First-principles data

Task: estimate the r2SCAN+rVV10 result for neutral Co_Al (next to 4 Co and 4 Ta) in Al4Co2TaTi (P4mm) (32-atom supercell, referenced to the pure elements).
Answer: ΔEf 0.80 eV

Task: estimate the r2SCAN meta-GGA result for the (10-10) surface of Au3Cu2Zn3 (P-62m) (12.1 Å film).
Answer: vacuum work function 4.47 eV